First-principles data

1. intermetallic Ca2Ni3Al9 (Cmcm): DFT (r2SCAN) ρ × λ (worst axis) 64.3 ×10⁻¹⁶ Ω m²
2. iron aluminum fluoride (FeAlF6) (R-3): r2SCAN + spin-orbit coupling magnetocrystalline anisotropy constant -0.17 MJ/m³, magnetocrystalline energy -0.10 meV per magnetic atom
3. yttrium iridium copper phosphide (Y2Ir4CuP3) (P-4m2): DFT (r2SCAN) average Bader volume of Y 14.0 Å3, average Bader volume of Ir 19.4 Å3, average Bader volume of Cu 11.4 Å3, average Bader volume of P 14.4 Å3
4. ordered Cs1.5Rb0.5TlBr3 (C2/m): r2SCAN+rVV10 shifted to the HSE06 gap long-wavelength index of refraction 1.78, electronic dielectric constant 3.18, refractive index at 589 nm 1.83, optical birefringence (λ → ∞) 0.010, birefringence at 589 nm 0.012, Abbe number (ν_d) 24